Calculations on MgAuInSe2 in P3m1 with r2SCAN+rVV10 yield a ρ_calc of 6.18 g/cm³, a signed distance to the hull of all other phases (positive above) of 219 meV atom⁻¹ and an E_coh of 3.38 eV/atom. Calculations on ScAg2Sn in Cmcm with r²SCAN yield a ρ_calc of 7.67 g/cm³, a signed distance to the hull of all other phases (positive above) of 65 meV atom⁻¹, an E_coh of 3.57 eV/atom and a Fermi-level density of states of 0.46 per eV per atom. Calculations on GaSn2Sb in Pmm2 with r2SCAN+rVV10 yield a ρ_calc of 7.01 g/cm³, a signed distance to the hull of all other phases (positive above) of 212 meV atom⁻¹, an E_coh of 3.08 eV/atom and a Fermi-level density of states of 0.40 per eV per atom. Calculations on Fe15Pd in Pm-3m with r²SCAN yield a ρ_calc of 8.19 g/cm³, a signed distance to the hull of all other phases (positive above) of 1 meV atom⁻¹, an E_coh of 4.65 eV/atom and a Fermi-level density of states of 0.66 per eV per atom.